{"compound": "GaAlN2", "space_group": "Cm", "system": "(010) surface, 4.8 Å film", "method": "HSE06@PBE", "calculated electronic band gap [eV]": 2.77}
{"compound": "InAlPAs", "space_group": "P3m1, trigonal", "system": "(11-20) slab, 6.2 Å film", "method": "PBE", "calculated electronic band gap [eV]": 0.84}
{"compound": "Li2SnF6", "space_group": "P-31m, trigonal", "system": "(10-10) slab, 17.5 Å film", "method": "r2SCAN", "calculated electronic band gap [eV]": 6.36}
{"compound": "MgZnSiGeO6", "space_group": "R3, rhombohedral", "method": "GW (G0W0@PBE)", "calculated electronic band gap [eV]": 5.59}
{"compound": "Al5P2As3", "space_group": "R3m", "method": "rSCAN", "calculated electronic band gap [eV]": 1.73}
{"compound": "Y2GeSiO7", "space_group": "Cm", "method": "GW (G0W0@PBE)", "calculated electronic band gap [eV]": 6.52}
{"compound": "MoNi", "space_group": "P4/mmm", "system": "(110) surface, 7.4 Å film", "method": "PBE", "calculated electronic band gap [eV]": 0.00}
{"compound": "Hf2S3Se", "space_group": "Cm", "system": "sheet, 2 layers", "method": "HSE06", "calculated electronic band gap [eV]": 1.52}